formula  symmetry  method  result  measured
BiTeBr  No. 156  r2SCAN+D4  density ρ 6.48 g/cm³; energy relative to competing phases -38 meV/atom  density 6.65 g/cm³
Li7SbO6  No. 146  r2SCAN  density ρ 3.45 g/cm³; energy relative to competing phases 23 meV/atom; E_coh 4.19 eV/atom  -
Mn4Sr3BaO12  No. 187  r2SCAN+U  density ρ 5.64 g/cm³; energy relative to competing phases 15 meV/atom  -
Ga3Co6Mn6Ge  No. 166  r2SCAN  density ρ 8.25 g/cm³; energy relative to competing phases 44 meV/atom; E_coh 3.98 eV/atom; D(EF) 0.51 per eV per atom  -
Cu4SrSi2  No. 65  r2SCAN  density ρ 6.02 g/cm³; energy relative to competing phases 53 meV/atom; E_coh 4.05 eV/atom; D(EF) 0.35 per eV per atom  -
LiSb2Te4  No. 166  optB86b-vdW  density ρ 6.10 g/cm³; energy relative to competing phases 30 meV/atom; D(EF) 0.46 per eV per atom  -
YGe2  No. 65  PBEsol  density ρ 6.29 g/cm³; energy relative to competing phases 57 meV/atom; D(EF) 0.26 per eV per atom  -
In2Te2Se  No. 9  r2SCAN  density ρ 5.31 g/cm³; energy relative to competing phases 11 meV/atom; E_coh 2.90 eV/atom  -